Simulation summary

## atomic N adsorbed on α-quartz SiO2(0001) with 9.7 F per nm², coverage 0.70 per nm², reacted: NO (with O from the surface, on Si)
r2SCAN+rVV10 results
remark: not checked against measurements; other products may be lower
energy change on reactive adsorption of the gas-phase molecule (negative if exothermic): -0.56 eV

## the aqueous equilibrium [Bi(C2H8N2)(H2O)5]³⁺ + C2H8N2 ⇌ [Bi(C2H8N2)2(H2O)4]³⁺ + H2O, ligand, in any protonation state: ethylenediamine
ωB97M-V/C-PCM//B3LYP-D4 with no outer waters results
remark: the same calculation in ωB97M-V/SMD missed its lab check
log₁₀ K_bind (25 °C): 16.4

## polar orthorhombic HfO2 in Pca2_1, V(O)-H(i), charge -1, at a 4-fold site of O, C1 symmetry, local vibrational mode: the 3rd highest of 3
r2SCAN meta-GGA results
proportion of the vibrational mode's kinetic energy localised on the hydrogen of the defect: 0.96

## interstitial oxygen near the interfaces of a Hf0.5Zr0.5O2/SiO2 bilayer dielectric on Si(001), 3.3 Å into the amorphous Hf0.5Zr0.5O2 from interface 3, the second interface of SiO2 with Hf0.5Zr0.5O2, bonded to 1 Hf + 2 Zr at charge -2
HISS results
remark: one site in one model; shallow levels aren't counted; includes a wider rearrangement of the stack; the defect moves or rebonds away from this site
stable charge state throughout the Si band gap: -2 e

## otherwise H-covered Ge(001)-2×1, reaction SiH2CH3* + H* → SiH2* + CH4(g) (elimination from an adsorbed fragment; the group's CH3 leaves with the other site's H) at the two atoms of one dimer (Ge-SiH2CH3 and Ge-H), 2.56 nm² cell
r2SCAN+rVV10 results
zero-point vibrational correction to E_a, from the start of the path: -0.07 eV

## Ti substituting for Co at the coincidence interface of Si-terminated CoSi2(111) with Si-terminated 3C-SiC(111), one solute atom per 1.10 nm², matched at 9:13 surface cells, rotated by 13.9°, SiC strained by 1.5% and 1.5%
r2SCAN meta-GGA results
remark: not checked against measurements; an idealized interface, with no sites tried inside the SiC; may depend strongly on the coverage
free-surface segregation energy from its most stable form, off the lattice sites beside an empty Co site, in bulk CoSi2 (negative if bound) (solute on the CoSi2 fracture surface): -0.66 eV

## Cl-for-Mo substitution at the CSL interface of tetragonal MoSi2(110) and WC-type TaN(0001) (N-terminated), one solute atom per 0.71 nm², matched at 4:9 surface cells, rotated by 0.1°, TaN strained by 2.8% and 2.5%
RPBE results
remark: the same calculation in r2SCAN missed its lab check; an idealized interface, with no sites tried inside the TaN; may depend strongly on the coverage; the fracture surfaces are metastable
Δ(2γ_int) per solute atom in the Rice-Wang model, solute on the TaN fracture surface (negative = embrittling): -5.83 eV

## NH2NH on the hfac-covered Ru(0001) surface (1.3 hfac nm⁻²), 1.59 nm² cell, hfac: hexafluoroacetylacetonate
RPBE//rev-vdW-DF2 results
remark: the same calculation in rev-vdW-DF2 missed its lab check on clean surfaces; the clean surface's cell may differ in width
change in adsorbate binding energy from the clean surface (positive = weakened, negative = strengthened): -0.33 eV

## InSb (F-43m) with Mg on 6.25% of the In sites (9.0×10²⁰ cm⁻³), periodic array of neutral dopants, at the undoped r2SCAN+rVV10 lattice, no spin-orbit coupling
r2SCAN meta-GGA results
remark: not checked against measurements
E_V − E_F: 0.288 eV
depth of the Fermi level below the CBM: 0.541 eV

## bare TiN(100), one impact of a neutral 25 eV H atom, incident along the normal, on a line that passes 1.08 Å from N at the top and 1.12 Å from Ti 0.2 Å below the top, slab at 0 K, depths below the host's highest atom, negative above it
r2SCAN molecular dynamics results
remark: the slab is thin for this impact; one trajectory, not a mean; leaves out the loss to the electrons, which may be larger
projectile depth after 5.7 fs: 1.11 Å
projectile depth after 6.8 fs: 1.73 Å
projectile depth after 19.5 fs: 5.11 Å
projectile depth after 25.6 fs: 6.43 Å
projectile depth after 33.3 fs: 6.96 Å
projectile depth after 49.1 fs: 5.38 Å

## amorphous In-Zn oxide (In:Zn = 5:1), O atom (of a hydroxyl; neighbours In at 2.26 Å (which has 5 O), In at 2.26 Å (6 O), In at 2.30 Å (5 O); H at 1.020 Å; 1.02 Å from the defect) at interstitial H (charge +1; as a hydroxyl; nearest metals In at 2.6 Å, In at 2.6 Å, In at 2.6 Å, In at 2.8 Å and Zn at 2.8 Å)
HSE06 ΔSCF on r2SCAN geometries results
remark: a learned potential made the glass; includes a lasting rearrangement of the glass; without the cell's charged background, about 0.2 eV higher per unit of positive charge
O 1s core-level binding energy shift relative to the O average in the defect-free film: 1.00 eV

## diamond cubic Si in Fd-3m, Au on Si's site next to Se on Si's site, charge +1, spin 1, about C3v symmetry, nucleus: Se with 3 Si at 2.42 to 2.43 Å and 1 Au at 2.74 Å, part of the defect, 2.74 Å from the atom with the most spin
DD-PBE0 on HSE06 geometries results
remark: the ground state is unsure
N↑ − N↓ in the atom's Voronoi cell: 0.018 electrons

## C in Fd-3m, Hg on C's site, charge 0, spin 1, about C2v symmetry, nucleus: C with 4 C at 1.50 to 1.57 Å, 1.5 Å from the atom with the most spin, mean of 2 alike
r2SCAN on HSE06 geometries results
remark: in a test radical the isotropic part was over 25% off the all-electron value
carbon-13 contact hyperfine coupling: -7.25 MHz
b(¹³C) (where A∥ = a + 2b): 0.78 MHz

## elementary step SiH2I2* → SiHI2* + H* on the Ni/Si-terminated NiSi(111) surface precovered by 0.6 iPr-dad nm⁻², 1.54 nm² cell, iPr-dad: 1,4-diisopropyl-1,4-diazabutadiene
RPBE//rev-vdW-DF2 results
remark: a lower path, on which other bonds change too, may exist; further bonds break past the saddle
reverse activation barrier from the separately adsorbed products: 1.67 eV
energy of the activated complex relative to the reactant in the gas phase: 0.67 eV

## a bilayer of GaSe-type GaInTe2 (Te-Ga-In-Te from the bottom) on GaSe-type GaInTe2 (Te-In-Ga-Te from the bottom) in AbbA BaaB stacking, sites lettered from the bottom, anions in capitals
DFT-LDA results
remark: not checked against measurements
energy of the valence band top measured from the vacuum level above: -5.176 eV
CB edge position vs. top vacuum level: -4.476 eV

## a-InGaO (In:Ga = 2:1), O atom (bonded to 2 In and 1 Ga; 3.49 Å from the defect) at an O vacancy with one H 2.6 Å away (charge -1; as H on metal; the missing O was bonded to 2 In and 1 Ga; the metals nearest to the vacant site are In at 1.4 Å, In at 1.9 Å, Ga at 2.2 Å, In at 3.4 Å and In at 3.4 Å)
r2SCAN meta-GGA results
remark: such values missed their lab check; a learned potential made the glass; metals trap two of the electrons, and in HSE06 such forms are almost never as stable as charge +1
¹⁷O QCC (C_Q): 5.87 MHz
asymmetry parameter of the nuclear quadrupole interaction: 0.31